Computed values

Crystal, Symmetry, Case, Method, Remark, Result
a-InZnO (In:Zn = 1:1), -, "In atom (bonded to 5 O; 3.88 Å from the defect) at an O vacancy holding one H (charge +1; as H on metal; the missing O was bonded to 2 In and 2 Zn; nearest metals Zn at 1.9 Å, In at 2.1 Å, Zn at 2.6 Å, In at 3.0 Å and In at 3.6 Å)", HSE06 on r²SCAN geometries, "such values missed their lab check, which had only other elements; a learned potential made the glass", quadrupole coupling C_Q of ¹¹⁵In -107 MHz
GaAs, F-43m, "interstitial Li at the Ga core of the Lomer edge dislocation, Burgers vector 1/2⟨110⟩, line along ⟨110⟩, glide plane (001), core structure: 5/7 ring, one defect per 16.0 Å of line", r2SCAN, the crystal between the cell's cores is strongly sheared, "distance from Li to its nearest atom (at the core, charge +1) 2.75 Å; Löwdin charge of Li (at the core, charge +1) 0.76 e; distance of its best site from the core's centre (charge +1) 0.8 Å; excess Voronoi volume of its best site in the clean core (charge +1) 9.4 %"
amorphous In-Ga oxide (In:Ga = 3:1), -, "O atom (bonded to 4 In; 2.95 Å from the defect) at an O vacancy (charge +2; the missing O was bonded to 4 In; nearest metals In at 2.1 Å, In at 2.2 Å, In at 2.4 Å, In at 2.6 Å and In at 3.5 Å)", HSE06 on r²SCAN geometries, such values missed their lab check; a learned potential made the glass; the structure isn't a minimum in HSE06, quadrupole coupling C_Q of ¹⁷O 1.49 MHz
gaseous Nb(NtBu)(OH)2, -, name: (tert-butylimido)dihydroxoniobium, G0W0@ωB97X-D3(BJ)//ωB97X-D3(BJ), not checked against measurements, "binding energy of occupied level 19 (counted from the highest, with levels of like energy grouped) 29.9 eV"
the second transition state in the aqueous cleavage of the Si-O bond of Si(OSiH3)(CH3)2-OSiH3 (a cluster model of a low-k organosilicate) by HF with H3PO4, -, "3 further explicit waters, etchant at 1 mol/L, its parts already together, associative path; at this point: Si-O breaks and H transfer", ωB97M-V/SMD//B3LYP-D4, -, Si-O Wiberg bond order (bond to the leaving group) 0.41; intrinsic atomic orbital charge on the central Si 1.66 e; intrinsic atomic orbital charge on the leaving O -0.94 e
TaSi2, "P6_222, No. 180", boron trapped by the tantalum vacancy, PBEsol on rescaled r²SCAN geometries, not checked against measurements, log10 of the vacancies per host atom needed to trap half of the B (100 °C) -8.4; log10 of the vacancies per host atom needed to trap half of the B (400 °C) -5.1; log10 of the vacancies per host atom needed to trap half of the B (800 °C) -3.6
Pt, "Fm-3m, No. 225", "(110)[1-10] shear loading, all other σ_ij = 0", r2SCAN, "not checked against measurements; a lower, probably false magnetic state was set aside; sensitive to the electronic smearing; in r2SCAN an instability sets in before the peak", engineering shear strain at the peak stress 21 %
a-HfO2 on a-InGaZn4O7, -, "O vacancy with added H (charge +3; 5.1 Å into the amorphous HfO2 from the interface; nearest its centre are H at 0.0 Å, O at 1.0 Å and O at 2.3 Å) in a stack", PBEsol on HSE06 geometries, atoms' shifts narrowly missed their lab check; one small model of the interface; includes a wider rearrangement of the stack; atoms move off their sites; the passivant doesn't stay bonded at the defect; the defect has rebonded away from its first site, initial-state O 1s binding-energy shift caused by the defect (one atom 3.6 Å from the defect's centre) 0.51 eV; initial-state Hf 4f binding-energy shift caused by the defect (one atom 3.7 Å from the defect's centre) 0.41 eV; initial-state O 1s binding-energy shift caused by the defect (one atom 3.8 Å from the defect's centre) 0.30 eV